Q: What does r²SCAN+rVV10 with HSE06 band edges give for orthorhombic BiVO₄(010)/X₁-La₂SiO₅(100)?
A: The valence offset (film less substrate) is -0.27 eV and the conduction offset (film less substrate) is -2.96 eV.

Task: estimate the r²SCAN+rVV10 with HSE06 band edges result for rhombohedral Bi₂Te₂Se(0001)/zircon-type GdVO₄(100) (remark: 4f levels left out).
Answer: valence offset (film less substrate) 3.15 eV

Q: What does r²SCAN+rVV10 give for cubic CdTe(110)/tetragonal InGaSb₂(112) [zincblende (110)], lattice match 2 (remark: not checked against measurements)?
A: The valence offset (film less substrate) is -0.73 eV and the conduction offset (film less substrate) is 0.34 eV.

Q: What does r²SCAN+rVV10 with HSE06 band edges give for rhombohedral Bi₂Se₃(0001)/B1 KI(100)?
A: The valence offset (film less substrate) is 0.24 eV.

Task: estimate the r²SCAN+rVV10 with HSE06 band edges result for scheelite CaWO₄(112)/orthorhombic Ba₂ZnAs₂(110).
Answer: valence offset (film less substrate) -5.12 eV and conduction offset (film less substrate) -0.66 eV

Q: What does r²SCAN+rVV10 with HSE06 band edges give for F-43m GaP(110) on P63/mmc MoS2(0001)?
A: The valence offset (film less substrate) is -0.14 eV and the conduction offset (film less substrate) is 0.62 eV.

Q: What does r²SCAN+rVV10 with HSE06 band edges give for rhombohedral InF₃(011̄2)/orthorhombic Zn₂SnO₄(011) [spinel (111)]?
A: The valence offset (film less substrate) is -2.01 eV and the conduction offset (film less substrate) is 1.61 eV.

Task: estimate the r²SCAN+rVV10 result for zinc-blende BeTe(110)/tetragonal ZnGeAs₂(110), lattice match 4 (remark: this method missed its lab check).
Answer: valence offset (film less substrate) -0.32 eV and conduction offset (film less substrate) 1.12 eV

Task: estimate the r²SCAN+rVV10 with HSE06 band edges result for P63mc CdSe(10-10) on P-3m1 SnS2(0001).
Answer: valence offset (film less substrate) 1.13 eV and conduction offset (film less substrate) 0.30 eV

Task: estimate the r²SCAN+rVV10 result for I-42d CdSnAs2(100) on F-43m AlSb(100), fit 2 (remark: not checked against measurements).
Answer: valence offset (film less substrate) -0.12 eV and conduction offset (film less substrate) -1.38 eV

Q: What does HSE06 hybrid DFT give for cubic InP(100)/cubic CdSe(100), lattice match 4?
A: The valence offset (film less substrate) is 0.10 eV.

Q: What does r²SCAN+rVV10 with HSE06 band edges give for tetragonal Cu₂CdSiTe₄(001)/trigonal HfS₂(0001)?
A: The valence offset (film less substrate) is 1.46 eV and the conduction offset (film less substrate) is 0.75 eV.

Q: What does r²SCAN+rVV10 with HSE06 band edges give for cubic La₂Hf₂O₇(110)/vacancy-ordered double perovskite Cs₂ZrCl₆(110)?
A: The valence offset (film less substrate) is 1.38 eV and the conduction offset (film less substrate) is 2.36 eV.

Task: estimate the r²SCAN+rVV10 with HSE06 band edges result for tetragonal SmSF(001)/hexagonal Si₃N₄(101̄0) (remark: 4f levels left out).
Answer: valence offset (film less substrate) 1.06 eV and conduction offset (film less substrate) -2.70 eV

Q: What does r²SCAN+rVV10 with HSE06 band edges give for triclinic HfZrO₄(001) [baddeleyite (001)]/orthorhombic Sr₂Si(001)?
A: The valence offset (film less substrate) is -4.14 eV and the conduction offset (film less substrate) is 0.43 eV.

Q: What does r²SCAN+rVV10 with HSE06 band edges give for pyrochlore La₂Zr₂O₇(110)/cubic Bi₂Sn₂O₇(110)?
A: The valence offset (film less substrate) is -0.63 eV.